First-principles data

Crystal & Space group & Case & Method & Remark & Result \\
\hline
CoSi2 & Fm-3m & free-standing 1.13 nm thick (110) film, 6 atomic layers & PBEsol on rescaled r2SCAN geometries & this method missed its lab check on elements' work functions & work function 4.94 eV \\
initially bare Pt(111), after adsorbing 15.0 H per nm² & - & 0.80 nm² cell & RPBE//r2SCAN+rVV10 & a rebuilt layer, which a real surface needn't reach; r2SCAN+rVV10 missed its lab check on level shifts; r2SCAN+rVV10's magnetism here may be an artefact & work function Φ 4.86 eV; work function shift with respect to the unmodified surface -0.64 eV \\
initially clean Ni(111) after adsorption of 14.4 H atoms per nm² & - & 0.62 nm^2 surface supercell & r2SCAN+rVV10 & this method missed its lab check on level shifts & work function Φ 5.18 eV; work function shift with respect to the unmodified surface 0.24 eV \\
molybdenum phosphide MoP & P$\bar{6}$m2 & freestanding nanowire (growth direction [0001], diameter 0.96 nm), 16-atom Mo$_{8}$P$_{8}$ repeat unit & RPBE on rescaled r2SCAN geometries & this method missed its lab check on elements' work functions & work function 4.33 eV \\
surface-bound CH$_{3}$O on the mixed Co/Si-terminated (100) plane of CoSi & - & cell cross-section 1.17 nm^2 & rev-vdW-DF2 & the surface itself rearranges; lies above a mixture of thinner and denser layers in rev-vdW-DF2 & work function for an areal density of 7.7 adsorbates per nm² 3.36 eV; average QTAIM (Bader) charge per adsorbate at 7.7 nm⁻² -0.78 e \\
CN on Si-terminated t-MoSi$_{2}$(112) & - & cell cross-section 1.24 nm^2 & rev-vdW-DF2 & the surface itself rearranges; lies above a mixture of thinner and denser layers in rev-vdW-DF2; may be far too high, as forms that rebuild the surface were set aside & work function for an areal density of 12.9 adsorbates per nm² 7.66 eV; average QTAIM (Bader) charge per adsorbate at 12.9 nm⁻² -1.38 e \\
Al3Sc & Pm-3m & free-standing 0.72 nm thick (110) film, 5 atomic layers, both faces Al-terminated & PBEsol on rescaled r2SCAN geometries & this method missed its lab check on elements' work functions & work function 4.14 eV \\
Ni-covered NiSi$_{2}$(111) surface with Si termination (atomic Ni adlayer) & - & cell cross-section 1.15 nm^2 & rev-vdW-DF2 & the surface itself rearranges & work function for an areal density of 13.0 adsorbates per nm² 5.04 eV; average QTAIM (Bader) charge per adsorbate at 13.0 nm⁻² -0.36 e; work function for an areal density of 15.6 adsorbates per nm² 4.96 eV; average QTAIM (Bader) charge per adsorbate at 15.6 nm⁻² -0.31 e; work function for an areal density of 16.5 adsorbates per nm² 4.85 eV; average QTAIM (Bader) charge per adsorbate at 16.5 nm⁻² -0.30 e \\
O adlayer on γ-TiAl (110), Al termination & - & cell cross-section 1.37 nm^2 & rev-vdW-DF2 & the surface itself rearranges; lies above a mixture of thinner and denser layers in rev-vdW-DF2 & work function for an areal density of 6.6 adsorbates per nm² 4.28 eV; average QTAIM (Bader) charge per adsorbate at 6.6 nm⁻² -1.63 e; work function for an areal density of 8.8 adsorbates per nm² 4.83 eV; average QTAIM (Bader) charge per adsorbate at 8.8 nm⁻² -1.60 e; work function for an areal density of 11.0 adsorbates per nm² 4.67 eV; average QTAIM (Bader) charge per adsorbate at 11.0 nm⁻² -1.57 e \\
Al/Ni-terminated NiAl(110) with an adlayer of N atoms & - & cell cross-section 0.94 nm^2 & rev-vdW-DF2 & lies above a mixture of thinner and denser layers in rev-vdW-DF2 & work function for an areal density of 4.3 adsorbates per nm² 4.99 eV; average QTAIM (Bader) charge per adsorbate at 4.3 nm⁻² -1.83 e \\
cubic-phase TaN (100) surface, bare before adsorption, with 20.8 × 10¹⁴ F atoms/cm² adsorbed & - & 0.77 nm^2 surface supercell & rev-vdW-DF2//r2SCAN+rVV10 & a rebuilt layer, which a real surface needn't reach; r2SCAN+rVV10's magnetism here may be an artefact; the slab may be too thin; the starting surface has a lower form & work function Φ 5.95 eV; work function shift with respect to the unmodified surface 2.43 eV \\
layer of atomically adsorbed Br on the (010) facet of ScSi terminated by scandium and silicon (indexed with c < a < b) & - & cell cross-section 1.16 nm^2 & rev-vdW-DF2 & the program warned about an electronic state & work function for an areal density of 5.2 adsorbates per nm² 5.28 eV; average QTAIM (Bader) charge per adsorbate at 5.2 nm⁻² -0.65 e; work function for an areal density of 6.0 adsorbates per nm² 5.49 eV; average QTAIM (Bader) charge per adsorbate at 6.0 nm⁻² -0.63 e; work function for an areal density of 6.9 adsorbates per nm² 5.64 eV; average QTAIM (Bader) charge per adsorbate at 6.9 nm⁻² -0.62 e \\
C6H8 (1,3-cyclohexadiene) adlayer on Ir(111) & - & 1.61 nm² cell, chd: 1,3-cyclohexadiene & rev-vdW-DF2 & a forced packing, past saturation & work function for an areal density of 3.1 adsorbates per nm² 3.90 eV; average QTAIM (Bader) charge per adsorbate at 3.1 nm⁻² -0.22 e; work function for an areal density of 5.0 adsorbates per nm² 3.75 eV; average QTAIM (Bader) charge per adsorbate at 5.0 nm⁻² -0.23 e \\
initially clean Al(110) after adsorption of 13.3 H atoms per nm² & - & 0.90 nm^2 surface supercell & RPBE//r2SCAN+rVV10 & a rebuilt layer, which a real surface needn't reach; r2SCAN+rVV10 missed its lab check on level shifts & work function Φ 4.41 eV; work function shift with respect to the unmodified surface 0.38 eV \\
atomic I overlayer on Ni-terminated δ-Ni$_{2}$Si(100), with axes b < a < c & - & cell cross-section 1.05 nm^2 & rev-vdW-DF2 & - & work function for an areal density of 1.0 adsorbates per nm² 5.04 eV; average QTAIM (Bader) charge per adsorbate at 1.0 nm⁻² -0.22 e; work function for an areal density of 1.9 adsorbates per nm² 5.10 eV; average QTAIM (Bader) charge per adsorbate at 1.9 nm⁻² -0.21 e; work function for an areal density of 2.9 adsorbates per nm² 5.15 eV; average QTAIM (Bader) charge per adsorbate at 2.9 nm⁻² -0.21 e \\
adsorbed 1,5-COD layer on Cu(111) & - & 0.9 nm² cell, cod: 1,5-cyclooctadiene & rev-vdW-DF2 & at best metastable in rev-vdW-DF2; a forced packing, past saturation & work function for an areal density of 4.4 adsorbates per nm² 3.71 eV; average QTAIM (Bader) charge per adsorbate at 4.4 nm⁻² -0.15 e \\
adsorbed HCOO on the (110) surface of molybdenum & - & cell cross-section 1.12 nm^2 & rev-vdW-DF2 & - & work function for an areal density of 11.6 adsorbates per nm² 6.27 eV; average QTAIM (Bader) charge per adsorbate at 11.6 nm⁻² -0.74 e \\
Al-terminated Al$_{3}$Ta(110) with an adlayer of NO & - & cell cross-section 1.4 nm^2 & rev-vdW-DF2 & the surface itself rearranges; at best metastable in rev-vdW-DF2; lies above a mixture of thinner and denser layers in rev-vdW-DF2 & work function for an areal density of 4.3 adsorbates per nm² 5.51 eV \\
initially bare Ag(111), after adsorbing 6.9 Cl per nm² & - & 0.86 nm² cell & r2SCAN+rVV10 & this method missed its lab check on level shifts & work function Φ 6.51 eV; work function shift with respect to the unmodified surface 2.01 eV \\
Al-terminated RuAl(100) with an adlayer of CH$_{3}$CH(CH$_{2}$)CH$_{3}$ & - & cell cross-section 1.07 nm^2 & rev-vdW-DF2 & - & work function for an areal density of 0.9 adsorbates per nm² 3.54 eV; average QTAIM (Bader) charge per adsorbate at 0.9 nm⁻² -0.84 e; work function for an areal density of 1.9 adsorbates per nm² 3.64 eV; average QTAIM (Bader) charge per adsorbate at 1.9 nm⁻² -0.83 e; work function for an areal density of 2.8 adsorbates per nm² 3.69 eV; average QTAIM (Bader) charge per adsorbate at 2.8 nm⁻² -0.82 e \\
coherently strained Au film on bare ZrN(100) & - & film thickness of 2 monolayers & r2SCAN+rVV10 & - & work function Φ 4.72 eV; shortest bond from the contact layer to a substrate N atom 2.33 angstrom; Bader partial charge per atom in the first layer -0.24 e; absolute Hirshfeld spin moment per atom of the top layer 0.00 μ_B; d-band center (ε$_{d}$) of the topmost layer relative to E$_{F}$ -3.62 eV \\
Os lattice-matched in-plane to an Au(110) substrate & - & coverage of 1 monolayer & r2SCAN+rVV10 & includes a change of the substrate itself & work function Φ 4.74 eV; shortest bond from the contact layer to a substrate Au atom 2.67 angstrom; Bader partial charge per atom in the first layer 0.24 e; absolute Hirshfeld spin moment per atom of the top layer 1.98 μ_B; d-band center (ε$_{d}$) of the topmost layer relative to E$_{F}$ -1.32 eV \\
PtSi & Pnma & free-standing 0.64 nm diameter [100] nanowire, 12 atoms per repeat, as Pt6Si6 & DFT-r2SCAN & this method missed its lab check on elements' work functions; partly reconstructed from the ideal cut; counted from a Fermi level inside its gap & work function 4.71 eV \\
pseudomorphic Cu on bare MgO(100) & - & 3 monolayers & r2SCAN+rVV10 & - & work function Φ 4.69 eV; shortest bond from the contact layer to a substrate O atom 2.13 angstrom; Bader partial charge per atom in the first layer 0.00 e; absolute Hirshfeld spin moment per atom of the top layer 0.00 μ_B; d-band center (ε$_{d}$) of the topmost layer relative to E$_{F}$ -2.21 eV \\